Calculated properties

[LDA] HfZr2Se3Te3 (space group P3m1): electronic density of states near the Fermi level (within about 0.2 eV) = 0.236 states/eV per atom
[revPBE0] Rb3K2AgBi2 (space group #166): bulk modulus = 12 GPa
[r2SCAN] K2Ca2PAs (space group #99): ΔHf = -1.00 eV atom⁻¹
[PET-OMat-S (machine-learned potential)] Ga3AlP2Sb2 (space group #38) (remark: without LO-TO splitting): highest phonon wavenumber at q = 0 (without LO–TO splitting) = 382 cm^-1
[PET-OMAD-S (machine-learned potential)] GaPTe2Se2 (space group #1) (remark: doubtful: it relaxed to a cell whose proportions differ from the given one's by over 8%; without LO-TO splitting): highest phonon wavenumber at q = 0 (without LO–TO splitting) = 372 cm^-1
[HSE06] PdCuZnAl (space group #216): bulk modulus = 136 GPa
[HISS] TiNbSn2As2 (space group P4mm): mean atomic volume = 19.3 Å³/atom
[MACE-MPA-0 (machine-learned potential)] Pb2Ge2SeTe3 (space group #166) (remark: without LO-TO splitting): highest phonon wavenumber at q = 0 (without LO–TO splitting) = 158 cm^-1